Calculations on a recoil event initiated on the silicon sublattice of Si (Fd-3m, no. 227) (single 17.2 eV recoil along [1 0.31 -0.38] in a 144-atom cell at 0 K, 4-fold Si coordination, launched 56° from the vector to a bonded neighbour, initial line of flight passing 0.2 Å from the Si atom 4.5 Å ahead) with r2SCAN molecular dynamics yield a distance between the recoiling atom and its original site 38.88 fs into the recoil of 3.03 Å, a distance between the recoiling atom and its original site 55.01 fs into the recoil of 3.14 Å and a distance between the recoiling atom and its original site 84.07 fs into the recoil of 3.30 Å.
Calculations on a recoil event initiated on the nitrogen sublattice of AlN (P63mc, no. 186) (WZ, 4 bonds to Al, 192-atom cell, 0 K, knock-on ≈3° off [10-10], 59° from head-on with a bonded atom, impact parameter b = 0.5 Å to Al 3.6 Å ahead, E_PKA = 15.7 eV, single run) with r2SCAN molecular dynamics yield a distance between the recoiling atom and its original site 2.29 fs into the recoil of 0.33 Å, a distance between the recoiling atom and its original site 3.83 fs into the recoil of 0.55 Å, a distance between the recoiling atom and its original site 5.39 fs into the recoil of 0.75 Å, a distance between the recoiling atom and its original site 7.88 fs into the recoil of 1.06 Å, a distance between the recoiling atom and its original site 11.59 fs into the recoil of 1.44 Å and a distance between the recoiling atom and its original site 17.26 fs into the recoil of 1.87 Å.